First-principles data

| Formula | Symmetry | Case | Theory | Remark | Formation energy [eV] |
|---|---|---|---|---|---|
| Hf3SiC | No. 63 | neutral silicon vacancy, 30-site supercell, all Δμ = 0 relative to the elemental phases | DFT-r2SCAN | - | 3.35 |
| WTa5C6 | No. 12 | neutral tantalum vacancy (site 3 of 3), 36-site supercell, all Δμ = 0 relative to the elemental phases | BLYP | doubtful: it includes the strain energy of another functional's geometry | 1.92 |
| Bi5PtSr8 | No. 82 | neutral strontium self-interstitial, 28-site supercell, all Δμ = 0 relative to the elemental phases | DFT-PBEsol | - | -0.08 |
| MnNa2SiSe4 | No. 81 | neutral antisite manganese on the sodium sublattice (site 3 of 3), 32-site supercell, all Δμ = 0 relative to the elemental phases | DFT-PBEsol | - | 2.79 |
| In2Mg4N | No. 141 | neutral magnesium vacancy (11-fold site), 28-site supercell, all Δμ = 0 relative to the elemental phases | optB88-vdW | doubtful: it includes the strain energy of another functional's geometry | 1.08 |
| Rh2CuAgAl8 | P-1 | neutral O interstitial, 24-atom cell, from the pure elements | MACE-MPA-0 (machine-learned potential) | - | -3.15 |
| Pd3Y4Ge | No. 25 | neutral hydrogen interstitial, 32-site supercell, all Δμ = 0 relative to the elemental phases | DFT-PBEsol | - | -0.66 |
| Ni6In2C | Fm-3m | neutral In vacancy, 36-atom cell, from the pure elements | DFT (LDA) | doubtful: it includes the strain energy of another functional's geometry | 2.69 |
| ZrMnY2S6 | No. 146 | neutral sulfur self-interstitial, 30-site supercell, all Δμ = 0 relative to the elemental phases | N12 | doubtful: it includes the strain energy of another functional's geometry | 0.51 |
| MoHf2N3 | No. 187 | neutral nitrogen vacancy (site 2 of 3), 48-site supercell, all Δμ = 0 relative to the elemental phases | DFT-r2SCAN | doubtful | 1.08 |
| Sn2Ni | No. 225 | neutral hydrogen interstitial, 24-atom supercell, Sn-rich conditions | r2SCAN+SOC | - | 1.10 |
| Al6As5Sb | C222 | neutral Sb-on-Al antisite (next to 4 As), 24-atom cell, from the pure elements | SCAN+rVV10 | - | 2.82 |
| AgAu6Zr | No. 12 | neutral gold vacancy (next to 1 Ag, 8 Au and 3 Zr), 32-site supercell, all Δμ = 0 relative to the elemental phases | PET-MAD-S 1.6 (machine-learned potential) | - | 0.92 |
| CuNi14Cr | No. 123 | neutral antisite chromium on the nickel sublattice (site 1 of 5), 32-site supercell, all Δμ = 0 relative to the elemental phases | DFT-r2SCAN | doubtful | 0.23 |
| GaAl3PAs3 | P3m1 | neutral Al vacancy (next to 4 As), 32-atom cell, from the pure elements | DFT-r2SCAN | doubtful | 4.16 |
| MnCs3H5 | No. 140 | neutral manganese vacancy, 36-site supercell, all Δμ = 0 relative to the elemental phases | DFT-r2SCAN | - | 5.22 |
| W2K4OCl10 | No. 139 | neutral potassium vacancy (10-fold site), 34-site supercell, all Δμ = 0 relative to the elemental phases | r2SCAN+SOC | doubtful: it includes the strain energy of another functional's geometry | 2.82 |
| Ga2Sc4CN | No. 164 | neutral antisite gallium on the scandium sublattice (next to 3 C), 32-site supercell, all Δμ = 0 relative to the elemental phases | DFT-HSE06 | doubtful: it includes the strain energy of another functional's geometry | 2.05 |
| ReMo3S6Te2 | No. 25 | neutral antisite tellurium on the sulfur sublattice (site 3 of 3), 24-site supercell, all Δμ = 0 relative to the elemental phases | r2SCAN+D3(BJ) | - | 1.17 |
| BiNaCs2Cl6 | No. 225 | neutral bismuth self-interstitial, 30-site supercell, all Δμ = 0 relative to the elemental phases | r2SCAN+D4 | - | 4.00 |
| Ba4GeP | No. 70 | neutral germanium vacancy, 24-site supercell, all Δμ = 0 relative to the elemental phases | vdW-DF2 | doubtful: it includes the strain energy of another functional's geometry | 2.39 |
| Al3In3P2As4 | No. 156 | neutral antisite indium on the aluminum sublattice (next to 4 P), 48-site supercell, all Δμ = 0 relative to the elemental phases | DFT-r2SCAN | - | 0.49 |
| AgSb3 | No. 166 | neutral nitrogen interstitial, 52-atom supercell, Sb-rich conditions | PET-OMat-S (machine-learned potential) | - | 1.83 |
| AuInCr4S8 | F-43m | neutral Cr interstitial, 28-atom cell, from the pure elements | AM05 | doubtful: it includes the strain energy of another functional's geometry | 2.03 |